single K adatom on a free-standing pristine 1T-HfSe2 monolayer
functional: RPBE on r²SCAN+rVV10 geometries
remark: the same calculation in r2SCAN+rVV10 missed its lab check; may not be converged
energy at the top of the pass-through barrier, relative to the atom far from the sheet: 3.40 eV

complex of one oxygen vacancy and 2 hydrogen atoms near the a-Al2O3/a-In3GaZn2O8 interface, a-In3GaZn2O8 side of interface 1, d = 2.6 Å
functional: hybrid DFT (HSE06)
remark: one site in one model; shallow levels aren't counted; the passivant doesn't stay bonded at the defect; the defect moves or rebonds away from this site; includes a wider rearrangement of the stack
energetically favored charge state with the Fermi level at the top of the valence band of amorphous In3GaZn2O8: 4 e
q at EF = E_CBM of amorphous In3GaZn2O8: 2 e

interstitial carbon at the (211) twin boundary in C11b WSi2, A = 0.85 nm² per solute
functional: DFT (r2SCAN)
remark: not checked against measurements
free-surface minus interface segregation energy per solute atom (Rice-Wang, negative = embrittling), with the most stable site on either fracture surface: -1.17 eV
change in ideal work of separation per area, solute in its most stable free-surface site on either side: -0.22 J/m^2
free surface segregation energy E_seg (bulk WSi2 interstitial reference, solute in its lowest-energy site on either fracture surface, exothermic negative): -4.06 eV

Ir(EtCp)(chd) adsorbed on Ir(211) precovered with 1.6 (EtCp) per nm², 1.82 nm² cell, chd: 1,3-cyclohexadiene
functional: RPBE//rev-vdW-DF2
remark: the same calculation in rev-vdW-DF2 missed its lab check on clean surfaces
E_ads (negative if bound): 1.17 eV

gaseous RuH2Cl2, name: dichlorodihydridoruthenium
functional: binary-encounter-Bethe (BEB) theory on Hartree-Fock orbitals with an ωB97M-V threshold
remark: not checked against measurements; Hartree-Fock's electronic state may differ from DFT's
total electron-impact ionization cross section Q_ion(12 eV): 0.218 Å²
total electron-impact ionization cross section Q_ion(15 eV): 1.35 Å²
total electron-impact ionization cross section Q_ion(20 eV): 4.16 Å²
total electron-impact ionization cross section Q_ion(30 eV): 7.89 Å²
total electron-impact ionization cross section Q_ion(50 eV): 10.9 Å²
total electron-impact ionization cross section Q_ion(70 eV): 11.4 Å²

Al(CH3)(ads) → Al(ads) + CH3(ads) on W(110)
functional: r²SCAN+rVV10//rev-vdW-DF2
remark: the same calculation in rev-vdW-DF2 missed its lab check; no saddle, as the path falls straight to the products
barrier along the proposed path, relative to the adsorbed reactant: 0.68 eV

α-quartz SiO2, F–Al defect pair (F_i–Al_Si), charge -1, spin 1/2, about C1 symmetry, nucleus: Al with 4 O at 1.70 to 1.83 Å, part of the defect, 1.83 Å from the atom with the most spin
functional: r²SCAN on HSE06 geometries
²⁷Al CQ: 11.1 MHz
net spin within the atom's Voronoi cell: -0.002 electrons

gaseous Zn(NHtBu), name: (tert-butylamido)zinc
functional: ωB97M-V//ωB97X-D3(BJ)
remark: the ion is at best metastable
energy of the relaxed cation relative to the cation at the neutral geometry: -0.20 eV

Nb,N-codoped polar orthorhombic HfO2 (Pca2₁) with Nb on 3.12% of cation sites and N on 1.56% of anion sites, zero external stress, one Hf31NbO63N SQS supercell, one domain, index 1 for the long axis and 3 for the polar axis, pointing along P relative to fluorite
functional: DFT (PBEsol)
remark: not checked against measurements
d33 piezoelectric coefficient: -1.8 pm/V
d31 piezoelectric coefficient: -3.0 pm/V
d32 piezoelectric coefficient: -2.0 pm/V
d15 piezoelectric coefficient: -2.9 pm/V
d24 piezoelectric coefficient: 8.0 pm/V
effective piezoelectric coefficient d33,f of a clamped film along c: -3.34 pm/V

gaseous IrI4, name: iridium tetraiodide
functional: ωB97M-V//ωB97X-D3(BJ)
remark: spin-contaminated
weight of I-centered 5p orbitals in the vertical-ionization hole orbital: 60 %
weight of Ir-centered 5d orbitals in the vertical-ionization hole orbital: 38 %
hole-orbital RMS radius (vertical ionisation): 2.4 Å

Ge (P63/mmc), B on Ge's site at the I3 (T2) stacking fault on (0001), charge -1, relative to its site in the bulk
functional: HSE06 on r²SCAN geometries (VASP)
remark: not checked against measurements
site energy at 1.2 Å from the fault center (hexagonal stacking): -0.009 eV
site energy at 2.1 Å from the fault center (cubic stacking): -0.053 eV
site energy at 4.5 Å from the fault center (cubic stacking): -0.055 eV

gas-phase reaction GeF4(NMe3) → GeF4 + NMe3
functional: a collision-limit estimate on CCSD(T)//PBE0-D3(BJ)
remark: not checked against measurements
upper-limit estimate of log10(k∞ / s⁻¹) at T = 200 °C: 8.3
upper-limit estimate of log10(k∞ / s⁻¹) at T = 300 °C: 10.0
upper-limit estimate of log10(k∞ / s⁻¹) at T = 400 °C: 11.3